According to one-shot HSE06 on r2SCAN+rVV10 orbitals and geometries, a free-standing (001) film of 3 cation layers cut from polar orthorhombic (Pca21) ZrO2 (polar axis c, with 2 H2O taken up on each face and 1 × (H⁺ taken off on the positive face and H⁺ added on the negative face) per 27 Å² cell) (remark: this method missed its lab check; sensitive to the arrangement of H; the k-mesh can miss a band edge) has a bulk-referenced ionization potential of the positively polarized surface of 6.89 eV and an ionisation potential from the bulk valence band maximum at the negatively polarised face of 6.56 eV. At the DFT (LDA) level, layered hexagonal (held flat) Al0.75Sc0.25N with Lu on 4.17% of the cation sites (stress-free, one quasi-random Al34Sc12Lu2N48 cell) (remark: not checked against measurements) shows a lattice parameter a of 3.396 Å and a lattice constant c of 4.242 Å. According to r2SCAN+rVV10//rev-vdW-DF2, CH3NCH2 adsorbed on Si-terminated tetragonal MoSi2(112) precovered with 1.6 N(CH3)2 per nm² (1.24 nm² of surface per periodic cell) (remark: the same calculation in rev-vdW-DF2 missed its lab check on clean surfaces) has an E_ads (negative if bound) of -1.71 eV and a ΔE_ads relative to the clean surface (positive = weaker adsorption) of 0.11 eV. At the rev-vdW-DF2 level, AlHF* → AlF* + H* on Ru(0001) (remark: this method puts whole depositions too far uphill) shows a surface reaction energy ΔE, each adsorbate in its own cell of -0.08 eV. According to B2GP-PLYP-D3(BJ)//ωB97X-D3(BJ), the gas-phase dissociative ionization e⁻ + GaMeEt → GaMe⁺ + C2H5 + 2 e⁻ (remark: not checked against measurements) has a thermochemical threshold Eth(0 K) of 8.96 eV. According to RPBE on rescaled r2SCAN geometries, O migration by the interstitial mechanism in TaN in P-6m2 (remark: not checked against measurements; a lower path may have been missed) has a migration energy for three-dimensional diffusion excluding zero-point energy of 4.53 eV and a migration energy Em for three-dimensional diffusion including r2SCAN ZPE of 4.47 eV. According to DFT (r2SCAN), the (Ge_{Ga} + Hᵢ) complex in beta-Ga₂O₃ in C2/m (charge 0, at a 4-fold site of Ga, C1 symmetry, local vibrational mode: the 2nd highest of 3, mainly a stretch of Ga-H) has a H→D isotope shift of the defect's harmonic vibrational frequency of -373.9 cm⁻¹ and a harmonic isotopic frequency ratio ω_H/ωD (D substituted for the H atom of the defect) of 1.370. According to r2SCAN+rVV10, a freestanding Hf₀.₅Zr₀.₅O₂ membrane with (001) faces and 6 cation layers, derived from the monoclinic P21/c polymorph (Hf and Zr ordered on alternate planes, bare slab biaxially strained by -3%) (remark: not checked against measurements) has an average nearest-neighbour bond length in cation plane 1 starting from the higher-vacuum-level face of 2.038 Å, an average nearest-neighbour bond length in cation plane 2 starting from the higher-vacuum-level face of 2.095 Å, an average nearest-neighbour bond length in cation plane 3 starting from the higher-vacuum-level face of 2.102 Å, an average nearest-neighbour bond length in cation plane 4 starting from the higher-vacuum-level face of 2.102 Å, an average nearest-neighbour bond length in cation plane 5 starting from the higher-vacuum-level face of 2.093 Å and an average nearest-neighbour bond length in cation plane 6 starting from the higher-vacuum-level face of 2.039 Å. At the r2SCAN-D4//ωB97X-D3(BJ) level, the gas-phase dissociative ionization e⁻ + GaCl2(OMe) → GaCl2⁺ + OCH3 + 2 e⁻ (remark: not checked against measurements) shows a thermochemical threshold Eth(0 K) of 11.67 eV. At the DFT-PBEsol level, a random distribution of P on the Co sublattice of Co in P6₃/mmc (concentration of 12.0 per 100 lattice sites, magnetic moments initialized parallel) shows a mean absolute value of the on-site magnetic moments mi of 1.16 μB and a maximum absolute atomic magnetic moment of 1.64 μB. According to ωB97X-D3(BJ), gaseous MnMe(CO)3⁻ (doublet, anion of: tricarbonyl(methyl)manganese) has a ZPE of 1.592 eV. According to RPBE, a Si dangling bond (backed by two Si and one Ge, a centre of the Pb family) near the interface of SiO₂ on biaxially strained Si₀.₇₅Ge₀.₂₅(001) (in-plane lattice constant of Si) (0.9 Å into the Si0.75Ge0.25 from interface 1, total charge 0, reaction: Si• + NH3 → Si-NH2 + H) (remark: one path at one site in one model; the bonds that change differ from those named; the released atom ends up bonded, not free; may include a change elsewhere in the stack; the products have a lower arrangement; not checked against measurements) has a reverse energy barrier of 0.40 eV. According to scalar-relativistic MP2, the isolated neutral He–Ta diatomic system (lowest electronic state found, relative to the separated-atom limit) (remark: not checked against measurements; lacks spin-orbit coupling, which matters here) has an interatomic potential energy U(r) at r = 2 Å of 0.564 eV, an interatomic potential energy U(r) at r = 2.2 Å of 0.414 eV, an interatomic potential energy U(r) at r = 2.4 Å of 0.301 eV, an interatomic potential energy U(r) at r = 2.6 Å of 0.208 eV, an interatomic potential energy U(r) at r = 2.8 Å of 0.136 eV and an interatomic potential energy U(r) at r = 3 Å of 0.084 eV. At the DFT (r2SCAN) level, Au on Ta's site next to a vacancy of Ta in Ta in Im-3m (in the lowest form on its migration path) (remark: the same calculation in PBEsol missed its lab check) shows a V_rel of -9.9 Å^3. At the rev-vdW-DF2 level, PF₂O* → PFO* + F* on Mo(110) (remark: this method missed its lab check) shows an activation barrier relative to the adsorbed reactant of 0.45 eV. According to PBEsol on r2SCAN+rVV10 geometries, Hf-substituted anatase TiO₂ (4 Hf on Ti sites per 8 formula units) (single SQS, zero stress, space group P21, ideal anatase axes with a ≤ b) (remark: not checked against measurements) has a mean Born dynamical charge of hafnium in the a direction of 5.55 e, an average Z*bb(Hf) of 5.55 e, an average Born effective charge of Hf along the c axis of 5.39 e, a mean Born dynamical charge of titanium in the a direction of 6.07 e, an average Z*bb(Ti) of 6.07 e and an average Born effective charge of Ti along the c axis of 5.06 e. At the LAK on r2SCAN geometries level, an O atom (neighbours Ga at 1.85 Å (which has 3 O), Ga at 1.85 Å (4 O), Zn at 2.02 Å (4 O); 5.17 Å from the defect) at an O vacancy holding one H (charge 0; as H on metal; the missing O was bonded to 2 Ga and 2 Zn; nearest metals Ga at 1.8 Å, Zn at 2.6 Å, Zn at 2.8 Å, Zn at 3.3 Å and Ga at 3.4 Å) in amorphous gallium zinc oxide with an atomic Ga:Zn ratio of 1:2 (remark: not checked against measurements; a learned potential made the glass; this form is never the stable one in HSE06) shows an A_iso(¹⁷O) of -35.2 MHz, a smallest-magnitude principal value of the ¹⁷O hyperfine tensor of -23.5 MHz, an oxygen-17 principal hyperfine parameter A of intermediate magnitude of -24.0 MHz and a largest-magnitude principal value of the ¹⁷O hyperfine tensor of -58.1 MHz. According to PBEsol ΔSCF on r2SCAN geometries, the (Mg_{Si} + Oᵢ) complex in β-Si₃N₄ (charge -2, atom: O with 1 N at 1.51 Å and 1 Mg at 2.04 Å, part of the defect) (remark: such values missed their lab check) has an O 1s core-level shift with respect to O_N in the +1 charge state of -4.59 eV. At the PBE0-D3(BJ)//ωB97X-D3(BJ) level, the Cl-loss channel forming Co(CO)₂⁻ in DEA to gaseous CoCl(CO)₂ (remark: not checked against measurements; a ground state's spin is unsure) shows a thermochemical threshold Eth(0 K) of 3.04 eV. According to ωB97M-V//ωB97X-D3(BJ), CHF₂⁻ production from CHF₂CHF₂ by gas-phase dissociative attachment (neutral fragment CHF₂) (parent molecule: 1,1,2,2-tetrafluoroethane) (remark: not checked against measurements) has a thermochemical threshold Eth(0 K) of 3.27 eV. According to DFT-PBEsol, the band of the umbrella of SiH3 bonded to O (mixed with the O-Si stretch of SiH3 bonded to O; the lower in wavenumber of 2 such; one mode per cell) at the reacting site after the step Hf-O-H* + SiH3(NiPr2) → Hf-O-SiH3* + HNiPr2 (earlier: HfCl4 binds at O-H and loses Cl as HCl, then H2O replaces the grafted group's Cl with OH, releasing HCl (three times)) on α-cristobalite SiO2(101) with 4.9 single silanols per nm² (1.6 nm² cell) (remark: not checked against measurements; the product may have lower forms) has an infrared intensity I⊥ (per cell, field perpendicular to the surface plane) of 260 km/mol. According to harmonic transition-state theory on r2SCAN+rVV10//rev-vdW-DF2, the surface reaction SiI₃N(C(CH₃)(NCH₃))(CH₃)(ads) → Me-amd(ads) + SiI₃(ads) on RhSi(011) (MnP structure, Si termination, b < a < c) (Me-amd: N,N'-dimethylacetamidinate) (remark: the same calculation in rev-vdW-DF2 missed its lab check on barriers; a lower, chelated state may have been missed; only an estimate, as no saddle converged; a reactant or product has no intact minimum; further bonds break past the saddle) has a base-10 logarithm of the forward reaction rate constant in s⁻¹ at 200 °C of 5.7, a base-10 logarithm of the forward reaction rate constant in s⁻¹ at 300 °C of 7.1 and a base-10 logarithm of the forward reaction rate constant in s⁻¹ at 400 °C of 8.1. At the hybrid DFT (HSE06) level, the point defect Pt_{C} in 3C-SiC shows a nearest-neighbor Pt-Si distance (charge state +2) of 2.23 Å, a displacement of Pt from the lattice site in charge state +2 of 0.00 Å, a nearest-neighbor Pt-Si distance (charge state +1) of 2.24 Å, a displacement of Pt from the lattice site in charge state +1 of 0.26 Å, a nearest-neighbor Pt-Si distance (charge state 0) of 2.25 Å and a displacement of Pt from the lattice site in charge state 0 of 0.43 Å. According to DFT (r2SCAN), an O atom (neighbours Ga at 1.88 Å (which has 4 O), Zn at 2.09 Å (5 O), In at 2.21 Å (4 O), In at 2.36 Å (5 O); 3.15 Å from the defect) at an O vacancy (charge +1; the missing O was bonded to 2 In and 1 Zn; nearest metals In at 1.9 Å, In at 1.9 Å, Zn at 2.9 Å, Zn at 3.4 Å and Ga at 3.6 Å) in InGaZnO₄ (amorphous) (remark: a learned potential made the glass; this form is never the stable one in HSE06) has a s contribution to the local spin moment in the PAW sphere of 0.009 electrons and an atomic p spin population (PAW sphere) of 0.090 electrons.